Task: estimate the r2SCAN+rVV10 result for trigonal SrZn7O8 (P3m1, #156) (in the CaZn7O8 lattice).
Answer: calculated bandgap energy 1.4 eV

Q: What does RS-DDH give for tetragonal Zn2ScPN4 (I-4, #82) (in the Zn2GaPN4 lattice)?
A: The calculated bandgap energy is 3.4 eV.

Q: What does optPBE-vdW give for monoclinic FeRuGa (Cm, #8) (remark: not the ground state)?
A: The calculated bandgap energy is 0.0 eV.

Q: What does MS2 give for tetragonal Ti4FeRh (P4/mmm, #123)?
A: The calculated bandgap energy is 0.0 eV.

Task: estimate the optB88-vdW result for C6H12N2S4Sn (C2/c).
Answer: calculated bandgap energy 2.7 eV

Task: estimate the GGA-PBEsol result for cubic VPd3 (Pm-3m, #221) (under uniaxial strain of +4.5% in the [001] direction).
Answer: calculated bandgap energy 0.0 eV

Task: estimate the rev-vdW-DF2 result for trigonal Hf2TiSe3Te3 (P3m1, #156).
Answer: calculated bandgap energy 0.0 eV

Q: What does GGA-PBEsol give for AlB2-type MoB2 (+3% biaxial strain in (11-20), no Poisson relaxation)?
A: The calculated bandgap energy is 0.0 eV.
In the lab, unstrained MoB2 (hexagonal, P6/mmm) shows a band gap of 0 eV (metallic, no gap).

Q: What does GGA-PBEsol give for tetragonal WCo3Al2 (P4/mmm, #123)?
A: The calculated bandgap energy is 0.0 eV.

Task: estimate the rev-vdW-DF2 result for monoclinic ordered TiS1.5Se0.5 (Pm, #6).
Answer: calculated bandgap energy 0.0 eV

Task: estimate the optB86b-vdW result for monoclinic TaNb2Ni2Al7 (Cm, #8) (under uniaxial strain of +3% in the [010] direction).
Answer: calculated bandgap energy 0.0 eV

Q: What does GGA-PBEsol give for tetragonal Mg2SiO4 (I4/mmm, #139)?
A: The calculated bandgap energy is 3.6 eV.
In experiments on Mg2SiO4 (forsterite, Pnma), the band gap is 8.8 eV.